Formula & Theory & Interfacial work of separation [J m⁻²] & Shortest distance across the interface [Å] & Interface dipole [eV] \\
\hline
I4/mmm Na4OI2(001) on F-43m GaN(100) & r2SCAN+rVV10 & 0.738 & 2.42 & 1.10 \\